DFT results

When a neutral V_Sb center (site 2 of 4) in tetragonal Ga₄In₃Sb₇ (I4̄m2) (28-atom cell, from the pure elements) is calculated with r2SCAN+D3(BJ), the formation energy E_f is 2.6 eV.
When a neutral In_Al center (site 1 of 2) in orthorhombic Al₃GaIn₄Sb₈ (Fmm2) (32-atom cell) is calculated with r2SCAN, the calculated largest Eg near the Fermi energy is 0.644 eV and the calculated energy separation between the highest filled and lowest empty states is 0.644 eV.